Calculated properties

Zr2AlC (space group R-3m, No. 166), (11-20) surface, 9.9 Å thick film
functional: HSEsol
computed band gap: 0.00 eV

Li2AcBS4 (space group I-42m, No. 121), (1 0 0) surface, 9.5 Å thick film
functional: DFT (PBEsol)
computed band gap: 1.93 eV

PtAu3 (space group Pmmm, No. 47)
functional: TM
computed band gap: 0.00 eV

Sc4PtNi2Au (space group R-3m, No. 166), (11-20) surface, 9.1 Å thick film
functional: HSE06 hybrid DFT
computed band gap: 0.00 eV

BaMnP2Se8 (space group P-3, No. 147), (10-10) surface, 15.8 Å thick film
functional: HISS
computed band gap: 0.38 eV

Nb3SiN (space group Cmcm), (110) surface, 12.5 Å film
functional: HISS
computed band gap: 0.00 eV

Ta2W3 (space group P4/mmm, No. 123), (1 1 0) surface, 9.0 Å thick film
functional: DFT (PBEsol)
computed band gap: 0.00 eV

LaPdGa (space group P-62m, No. 189)
functional: optB88-vdW
computed band gap: 0.00 eV

BiAs3Se6 (space group P21/m, No. 11), (0 1 0) surface, 3.8 Å thick film
functional: HSE06 hybrid DFT
computed band gap: 2.16 eV

NaCl-type NpTe, (1 1 0) surface, 8.6 Å thick film
functional: HSE12s
computed band gap: 0.00 eV

PdAuCu3 (space group C2/c, No. 15), (0 0 1) surface, 8.7 Å thick film
functional: TASK
computed band gap: 0.00 eV

Zr3TiNb2Sn2Pb (space group Amm2, No. 38)
functional: DFT-LDA
computed band gap: 0.00 eV

CdZn4O5 (space group I-4)
functional: DFT (PBEsol)
computed band gap: 0.27 eV

YSc4 (space group I4/mmm, No. 139), (1 1 0) surface, 7.0 Å thick film
functional: HSE06 hybrid DFT
computed band gap: 0.00 eV

CsPSSe2 (space group Immm, No. 71), (1 1 0) surface, 22.7 Å thick film
functional: SCAN+rVV10
computed band gap: 1.77 eV

AgInSn3 (space group C2/m, No. 12), (0 0 1) surface, 5.8 Å thick film
functional: DFT (PBEsol)
computed band gap: 0.00 eV